| compound | case | theory | remark | log10 of the uptake selectivity for Mo(110) over SiO2 (ratio of rates) at 150 °C | log10 of the uptake selectivity for Mo(110) over SiO2 (ratio of rates) at 250 °C |
|---|---|---|---|---|---|
| pair of bare Mo(110) and, as its reference, amorphous SiO2 with 4.1 OH/nm² | initial uptake of Mo(CO)6 after the inhibitor bis(dimethylamino)dimethylsilane (100 Pa; a full layer wherever it stays), precursor at 10 Pa | transition-state theory on rev-vdW-DF2//r²SCAN+rVV10 (no better than guessing on published processes) | this method missed its lab check on sticking probabilities; first steps on ideal surfaces, not a film's selectivity; one patch of a glass that a learned potential made; the slab has a lower form; this approach missed its lab check on selectivity; uptake on Mo(110) is rough; uptake on SiO2 may be too high | 6.2 | 4.7 |